## Zr2CAs (P6_3/mmc), (10-12) surface
DFT-PBEsol results
surface energy per unit area: 1.92 J m⁻²

## SrSi4O9 (P321), (02-21) surface
DFT-r2SCAN results
surface energy per unit area: 1.33 J m⁻²

## BaMg11Au (C2/m), (041) surface
DFT-r2SCAN results
surface energy per unit area: 0.77 J m⁻²

## brookite TiO2, (121) surface
DFT-r2SCAN results
surface energy per unit area: 0.98 J m⁻²
expt.: TiO2 (brookite, Pbca): mean surface energy = 1 J/m² (calorimetry)

## KTbGeS4 (P2_1), (001) surface
DFT-r2SCAN results
surface energy per unit area: 0.17 J m⁻²

## Ca2Ta2O7 (C2/m), (010) surface
DFT-r2SCAN results
surface energy per unit area: 0.86 J m⁻²

## BaMg4Si2 (Cmmm), (151) surface
DFT-r2SCAN results
surface energy per unit area: 0.77 J m⁻²

## Hg3ZnTe4 (I-42m), (001) surface
r2SCAN+rVV10 results
surface energy per unit area: 0.26 J m⁻²

## ScMn4Ga4Al4 (I4/mmm), (110) surface
DFT-r2SCAN results
surface energy per unit area: 1.58 J m⁻²

## Sr2Cu15Zn2 (R-3m), (01-12) surface
DFT-r2SCAN results
surface energy per unit area: 1.24 J m⁻²

## Ti3C2N (Immm), (010) surface
DFT-r2SCAN results
surface energy per unit area: 1.60 J m⁻²

## AgMg2InSe4 (Pmn2_1), (110) surface
DFT-r2SCAN results
surface energy per unit area: 0.37 J m⁻²

## CaBi2 (Cmcm), (021) surface
DFT-r2SCAN results
surface energy per unit area: 0.43 J m⁻²

## Ba3Sr4O7 (Immm), (107) surface
DFT-r2SCAN results
surface energy per unit area: 0.47 J m⁻²

## Na6ScTa3Si6O24 (P1), (101) surface
DFT-r2SCAN results
surface energy per unit area: 1.22 J m⁻²

## Sr3Co(CN)3 (P6_3/m), (10-10) surface, treated as non-magnetic
DFT-r2SCAN results
surface energy per unit area: 0.61 J m⁻²